Simulation summary

We ran rev-vdW-DF2 on NH3 on O/Mo(110) at an O precoverage of 8.0 atoms/nm² (slab area 1.12 × 10⁻¹⁴ cm² per cell) and found that its shortest bond from adsorbate N to surface Mo is 2.29 Å and its longest N-H bond length within the adsorbate is 1.03 Å.
When SiClN(CH3)2 adsorbed on the (110) facet of Mo3Si with Si as the terminating layer is calculated with rev-vdW-DF2, the shortest bond from adsorbate N to surface Mo is 2.37 Å, the shortest bond from adsorbate Si to surface Si is 2.35 Å, the shortest bond from adsorbate Si to surface Mo is 2.47 Å, the longest C-N bond length within the adsorbate is 1.49 Å, the N-Si bond length within the adsorbate is 1.83 Å and the Si-Cl bond length within the adsorbate is 2.10 Å.
When SiMe3(NHSiMe3) adsorbed on bare β-Mo2N(001) (molecular adsorption, coverage 0.69 nm⁻²) is calculated with rev-vdW-DF2 (remark: the surface is metastable, as it has a lower form; at best metastable, as a reacted form is lower in r2SCAN+rVV10), the shortest bond from adsorbate N to surface Mo is 2.49 Å.
We ran r2SCAN+rVV10 on BuNH2 adsorbed on bare α-MoO3(010) (molecular adsorption, coverage 0.77 nm⁻²) and found that its shortest bond from adsorbate N to surface Mo is 2.29 Å, its shortest hydrogen bond (N-H···O, from the adsorbate's H to the acceptor) is 2.18 Å and its largest change in C-N bond length on adsorption is 0.027 Å.